Calculated properties

With r²SCAN, we obtain for a skutterudite Co$_2$Ge$_3$S$_3$(10$\bar{1}$1) slab (top layer GeS$_2$, then Ge) a WF of 4.72 eV.

With r²SCAN, we obtain for a ZrRhSi(001) slab (#62) (top layer Rh, then Si) a WF of 4.30 eV.